r²SCAN+D3 predicts that monoclinic Cl2 N1 O1 [P2_1] has a magnetic moment of 0.00 μB per atom.
r²SCAN+rVV10 predicts that cubic Ir1 Nb1 Si1 [F-43m] has a magnetic moment of 0.00 μB per atom.
r²SCAN+U+rVV10 gives orthorhombic Cl4 Co1 Ni1 [Imma] a magnetic moment of 0.83 μB per atom.
DFT (r2SCAN) predicts that monoclinic K4 O3 Tl2 [C2/m] has a magnetic moment of 0.00 μB per atom.
DFT (r2SCAN) gives hexagonal Ba1 Bi1 Li1 [P6_3/mmc] a magnetic moment of 0.00 μB per atom.
DFT-PBE gives orthorhombic Al3 Cu5 Ta4 [Amm2] a magnetic moment of 0.00 μB per atom.
r²SCAN+rVV10 predicts that rhombohedral K1 O2 Pr1 [R-3m] (remark: 4f moments left out) has a magnetic moment of 0.00 μB per atom.
DFT-PBE predicts that cubic As6 Li4 Ru7 [Im-3m] has a magnetic moment of 0.25 μB per atom.
HSEsol gives tetragonal Bi1 Cs1 Sr1 [P4/nmm] a magnetic moment of 0.00 μB per atom.
DFT (r2SCAN) predicts that orthorhombic Ga1 Mn1 Ti1 [Imma] has a magnetic moment of 0.55 μB per atom.
DFT (r2SCAN) predicts that K2ZnSiTe4 [C2] has a magnetic moment of 0.00 μB per atom.
r²SCAN+U gives FeCrRh2O6 [R3] a magnetic moment of 0.20 μB per atom.
DFT (r2SCAN) gives tetragonal Ge1 N2 Zn1 [P-42c] a magnetic moment of 0.00 μB per atom.
DFT (r2SCAN) gives monoclinic F6 Hg1 Pd2 [P2_1/m] a magnetic moment of 0.00 μB per atom.
r²SCAN+rVV10 gives monoclinic F1 H2 O2 Y1 [P2_1/m] a magnetic moment of 0.00 μB per atom.
hybrid DFT (HSE06) predicts that trigonal Au3 Cs1 Se2 [P-3m1] has a magnetic moment of 0.00 μB per atom.